Calculated properties

Crystal & Symmetry & System & Theory & Near-Fermi-level density of states (DOS, window half-width ≈ 0.2 eV) [states/eV per atom] \\
\hline
Mo5 W2 Zr1 & I4/mmm & keeping the TaW₂Mo₅ lattice & PBEsol & 0.523 \\